First-principles data

1. alpha-quartz SiO2 (P3_221, trigonal), Si-site Al neighboring Si-site Zr, net spin 2 μB at charge +1 and 1 μB at charge 0, in a metastable form at charge +1: DD-r²SCAN (remark: the same atoms are lower as another defect; a real capture probably passes through an excited state; such barriers missed their lab check, and real ones can be far lower) Marcus hole-capture barrier, q = 0 0.01 eV
2. 4H-SiC, Si-site Ge neighboring a Si-site vacancy, on the quasi-cubic site of Si and the quasi-cubic site of Si, net spin 2 μB at charge -2 and 1 μB at charge -3: DD-r²SCAN (remark: the spin is unsure; the pair isn't bound at some charges; the carrier changes its orbital on the way; such barriers missed their lab check, and real ones can be far lower) Marcus barrier for conduction-band electron capture by the -2 charge state 0.05 eV